r2SCAN+rVV10 run on Cd3Se2S (Cc, no. 9) finished: average QTAIM charge of Cd = 0.85 e, average QTAIM charge of Se = -0.82 e, average QTAIM charge of S = -0.93 e
r²SCAN run on Fe2Ir3 (R-3m, no. 166) finished: average QTAIM charge of Fe = 0.60 e, average QTAIM charge of Ir = -0.40 e
r²SCAN run on Nb2MoIr (P4/mmm, no. 123) finished: average QTAIM charge of Nb = 1.06 e, average QTAIM charge of Mo = -0.34 e, average QTAIM charge of Ir = -1.77 e
r²SCAN run on KAu3In4 (P4/mmm) finished: average QTAIM charge of K = 0.77 e, average QTAIM charge of Au = -0.94 e, average QTAIM charge of In = 0.51 e
r²SCAN run on CaYMg2Au4 (R-3m, no. 166) finished: average QTAIM charge of Ca = 1.39 e, average QTAIM charge of Y = 1.78 e, average QTAIM charge of Mg = 1.55 e, average QTAIM charge of Au = -1.57 e
r2SCAN+U+rVV10 run on SrCa2MnCl8 (P2/m, no. 10) finished: average QTAIM charge of Sr = 1.64 e, average QTAIM charge of Ca = 1.61 e, average QTAIM charge of Mn = 1.48 e, average QTAIM charge of Cl = -0.79 e
r²SCAN run on Sc2AlB2 (Cmmm, no. 65) finished: average QTAIM charge of Sc = 1.48 e, average QTAIM charge of Al = -0.29 e, average QTAIM charge of B = -1.34 e
r²SCAN run on MgIn2O4 (P4122, no. 91) finished: average QTAIM charge of Mg = 1.76 e, average QTAIM charge of In = 1.90 e, average QTAIM charge of O = -1.39 e
r²SCAN run on CuGa3Cr8Se16 (P-4m2, no. 115) finished: average QTAIM charge of Cu = 0.48 e, average QTAIM charge of Ga = 1.02 e, average QTAIM charge of Cr = 1.25 e, average QTAIM charge of Se = -0.84 e
r²SCAN run on YScFe4 (F-43m) finished: average QTAIM charge of Y = 1.42 e, average QTAIM charge of Sc = 1.39 e, average QTAIM charge of Fe = -0.70 e
r²SCAN run on Li10Se4S (R-3m, no. 166) finished: average QTAIM charge of Li = 0.88 e, average QTAIM charge of Se = -1.75 e, average QTAIM charge of S = -1.77 e
r²SCAN run on Y2Ag3Au2 (Cmmm, no. 65) finished: average QTAIM charge of Y = 1.78 e, average QTAIM charge of Ag = -0.40 e, average QTAIM charge of Au = -1.18 e